## MgZn5O6 (space group Cm)
vdW-DF-cx results
directionally averaged hole effective mass (harmonic mean): 0.620 m₀

## ordered Si0.5Ge0.5 (space group No. 119)
PBE results
cell volume per atom: 17 Å³/atom

## Pb4SSe2Te (space group No. 12), +2% uniaxial strain parallel to [010]
HSE06 results
computed energy gap: 0.7 eV

## GaAs (gallium arsenide)
GW (G0W0 from PBE) results
computed energy gap: 0.9 eV
measured: band gap 1.4 eV (zincblende)